First-principles data

A surface Ir atom (bonded to 9 Ir, and to I of the adsorbate; level with the adsorbate-free surface's top heavy atom; one of 6 alike) beside reacted HfI4 (split into HfI3 (on Ir) and I (on Ir)) on uncovered (111) face of iridium (surface coverage 0.98 nm⁻²) was studied in PBEsol ΔSCF on r2SCAN+rVV10 geometries (remark: its lab check passed, but had no case like this; other products may be lower), where its Ir 4f7/2 core-electron binding energy (CEBE) from EF on a scale anchored to one measured line equals 60.51 eV and its EB(Ir 4f7/2) − EB(substrate Ir 4f7/2) equals -0.30 eV.